Simulation summary

With hybrid DFT (HSE06), we obtain for a complex of the hydrogen interstitial and the hydrogen interstitial in beta-Si3N4 (in its lowest form at each charge) (remark: the pair may not be bound; not checked against measurements) a ΔE^f (q = -2, E_F = E_v, hydrostatic, ΔV/V_0 = -1.5%) of 191 meV, a ΔE^f (q = -2, E_F = E_v, hydrostatic, ΔV/V_0 = +1.5%) of -193 meV, a ΔE_form (-2% biaxial strain, (001) plane, q = -2, E_F at VBM) of 536 meV, a ΔE_form (+2% biaxial strain, (001) plane, q = -2, E_F at VBM) of -613 meV, a change in defect formation energy at -1% strain under uniaxial stress along [100] for charge state -2, most favorable orientation, Fermi level at the VBM of 38 meV and a change in defect formation energy at +1% strain under uniaxial stress along [100] for charge state -2, most favorable orientation, Fermi level at the VBM of -112 meV.
Calculations on CCH2CH2CHCCH2CHC(ads) → CCH2CH2CCCH2CHC(ads) + H(ads) on the Ir(211) surface with rev-vdW-DF2 yield a d_TS(C-H), breaking bond of 1.43 Å, a ν_imag of the transition state (magnitude, slab frozen) of 670 cm-1, a net Bader charge on the adsorbate in the activated complex of -0.89 e and a ZPVE correction to the forward barrier height of -0.18 eV.